Computed values

Within DFT-r2SCAN, Mg2PtSb (F-43m) is found to have a share of sunlight that a flat surface absorbs of 39 %, a plasmonic quality −ε1/ε2 at 633 nm of 0.32, a reflectance at 633 nm of 64 % and a transmittance of daylight through a film 10 nm thick of 20 %.
Within DFT-r2SCAN, Pd2Al (Pnma) is found to have a share of sunlight that a flat surface absorbs of 35 %, a plasmonic quality −ε1/ε2 at 633 nm of 0.55, a reflectance at 633 nm of 64 %, a transmittance of daylight through a film 10 nm thick of 30 %, a contrast of the reflectance between polarisations at 633 nm of 7 points and a ratio of the second-greatest to the greatest of the three principal plasma energies of 0.89.
Within r²SCAN+rVV10, Sr3Mg2Au2Te2 (R-3m) is found to have a share of sunlight that a flat surface absorbs of 53 %.
tetragonal BaN2Nb (P4/nmm) was studied in r²SCAN+rVV10, where its share of sunlight that a flat surface absorbs equals 59 %, its plasmonic quality −ε1/ε2 at 633 nm equals 0.32, its reflectance at 633 nm equals 45 % and its transmittance of daylight through a film 10 nm thick equals 77 %.
SrAu5 (F-43m) was studied in DFT-r2SCAN, where its share of sunlight that a flat surface absorbs equals 40 %, its plasmonic quality −ε1/ε2 at 633 nm equals 0.41, its reflectance at 633 nm equals 61 %, its transmittance of daylight through a film 10 nm thick equals 28 %, its contrast of the reflectance between polarisations at 633 nm equals 0 points and its ratio of the second-greatest to the greatest of the three principal plasma energies equals 1.
Within DFT-r2SCAN, cubic Li2PbRh (F-43m) is found to have a share of sunlight that a flat surface absorbs of 31 %, a plasmonic quality −ε1/ε2 at 633 nm of 0.80, a reflectance at 633 nm of 63 %, a transmittance of daylight through a film 10 nm thick of 43 %, a contrast of the reflectance between polarisations at 633 nm of 0 points and a ratio of the second-greatest to the greatest of the three principal plasma energies of 1.
CsCl-type CuY was studied in DFT-r2SCAN, where its share of sunlight that a flat surface absorbs equals 38 %, its plasmonic quality −ε1/ε2 at 555 nm equals 0.00, its reflectance at 555 nm equals 36 %, its transmittance of daylight through a film 10 nm thick equals 51 %, its contrast of the reflectance between polarisations at 555 nm equals 0 points and its ratio of the second-greatest to the greatest of the three principal plasma energies equals 1.
Within DFT-r2SCAN, tetragonal Mg8SiTe (P4mm) is found to have a share of sunlight that a flat surface absorbs of 21 %, a plasmonic quality −ε1/ε2 at 633 nm of 1.36, a reflectance at 633 nm of 80 %, a transmittance of daylight through a film 10 nm thick of 25 % and a contrast of the reflectance between polarisations at 633 nm of 5 points.
ScAuSi (P-6m2) was studied in r²SCAN+rVV10, where its share of sunlight that a flat surface absorbs equals 47 %, its plasmonic quality −ε1/ε2 at 633 nm equals 0.00, its reflectance at 633 nm equals 51 %, its transmittance of daylight through a film 10 nm thick equals 25 %, its contrast of the reflectance between polarisations at 633 nm equals 24 points and its mean ε2 of the transitions between bands from 800 to 2500 nm equals 20.1.
tetragonal CaIn7Ir2 (I4/mmm) was studied in DFT-r2SCAN, where its share of sunlight that a flat surface absorbs equals 34 %, its plasmonic quality −ε1/ε2 at 633 nm equals 0.45, its reflectance at 633 nm equals 64 %, its transmittance of daylight through a film 10 nm thick equals 26 %, its contrast of the reflectance between polarisations at 633 nm equals 1 points and its mean ε2 of the transitions between bands from 800 to 2500 nm equals 34.8.
LiCaAl4 (F-43m) was studied in DFT-r2SCAN, where its share of sunlight that a flat surface absorbs equals 30 %, its plasmonic quality −ε1/ε2 at 633 nm equals 0.82, its reflectance at 633 nm equals 68 %, its transmittance of daylight through a film 10 nm thick equals 32 %, its contrast of the reflectance between polarisations at 633 nm equals 0 points and its ratio of the second-greatest to the greatest of the three principal plasma energies equals 1.
Within r²SCAN+rVV10, tetragonal AsCdPd5 (P4/mmm) is found to have a share of sunlight that a flat surface absorbs of 38 %, a plasmonic quality −ε1/ε2 at 633 nm of 0.23, a reflectance at 633 nm of 60 %, a transmittance of daylight through a film 10 nm thick of 22 %, a contrast of the reflectance between polarisations at 633 nm of 2 points and a mean ε2 of the transitions between bands from 800 to 2500 nm of 33.5.